Computed values

AlB2-type manganese diboride, ε_[1-100] = -0.75%, uniaxial | DFT-LDA | density of states within about 0.4 eV of the Fermi level 0.311 states/eV per atom | largest spin moment on one atom 2.162 μB; vs lab value: unstrained MnB2 (P6/mmm): ordered moment = 2.6 μB (for Mn, 77 K)
HfAl3 (Pm-3m), at 12 GPa | HSE | density of states within about 0.2 eV of the Fermi level 0.395 states/eV per atom | mean Fermi velocity 8.400 10⁵ m/s
Cd2 Mg2 S3 Se1 (P1, no. 1) | r²SCAN | electron effective mass 0.21 electron masses
As1 Ga2 In2 P3 (R3m, no. 160) | r²SCAN | lattice constant a 4.040 Å | lattice constant c 40.47 Å | density 4.677 g/cm³ | mean distance to the nearest neighbour 2.387 Å | shortest distance from P to its first shell of neighbours 2.193 Å | longest distance from P to its first shell of neighbours 2.464 Å
C1 Ge4 Si1 Sn2 (Fmm2, no. 42) | HSE03 | calculated band gap 0.0 eV
Nb1 O10 V3 (Pm, no. 6) | HSE06+D3(BJ) | bulk modulus 100 GPa
As4 Hg1 Mg1 Sn2 (I-4, no. 82) | GGA-PBEsol (remark: without LO-TO splitting) | highest zone-center phonon 284 cm⁻¹
Cu1 Ga1 I4 (I-4, no. 82), pressurized to 0.5 GPa | HSE | calculated band gap 3.0 eV
MnO (manganese monoxide) (Cmc21, no. 36), under biaxial strain of -3% in the (001) plane | TASK | magnetic moment 0.0 μB per atom
La1 Zn2 (P6/mmm, no. 191) | rSCAN | density of states within about 0.4 eV of the Fermi level 0.874 states/eV per atom
RbBaBO3 (C2/m) | SevenNet-0 (machine-learned potential) | volume 17 Å³ per atom
B2 Co3 Fe1 (Fmm2, no. 42) | MACE-MPA-0 (machine-learned potential) (remark: doubtful: the cell and its end members may not have kept one structure) | energy of mixing from Fe2B and Co2B in the I4/mcm structure -7.495 meV/atom